{"compound": "cubic CaCu₄In", "space_group": "F4̄3m, cubic", "system": "neutral In-on-Cu antisite defect, 24-atom cell", "method": "r2SCAN+SOC", "density of states within about 0.4 eV of the Fermi level [states/eV per atom]": 0.304}
{"compound": "(010)-oriented monoclinic In₂Ga₃N₃As₂ surface", "space_group": "Cm, monoclinic", "system": "7.2 Å film", "method": "r2SCAN", "electron affinity [eV]": 4.16}
{"compound": "rhombohedral Y₃BiC₆N₁₂", "space_group": "R3, rhombohedral", "method": "PBEsol", "remark": "doubtful", "mean electron mass [m_e]": 1.48}
{"compound": "monoclinic Ba₂PdPH", "space_group": "P2₁/m, monoclinic", "method": "HSE06", "calculated band gap [eV]": 0.84}
{"compound": "triclinic bismuth orthotantalate (BiTaO₄)", "space_group": "P1̄, triclinic", "system": "Fe substitutional on Ta (site 2 of 2), 12.5% Fe", "method": "DSH", "calculated gap between filled and empty levels [eV]": 1.623, "net spin moment of the cell [μB]": 3, "largest spin moment on one atom [μB]": 3.644}
{"compound": "KAuS3", "space_group": "C2/c", "system": "(001) surface, 10.3 Å film", "method": "HSE06", "calculated band gap [eV]": 2.86}
{"compound": "WRh", "system": "(110) film, about 8 Å thick ({100} on the underlying cubic axes)", "method": "vdW-DF-cx", "work function [eV]": 4.82}
{"compound": "tetragonal Ba₃VO₅", "space_group": "I4/mcm, tetragonal", "system": "neutral Ba interstitial, 36-atom cell", "method": "optPBE-vdW", "net spin moment of the cell [μB]": 5.998, "largest spin moment on one atom [μB]": 1.505}